{"formula": "Mg30NbO32V", "sg": "P4/mmm, #123", "xc": "r²SCAN+U", "bulk modulus [GPa]": 168}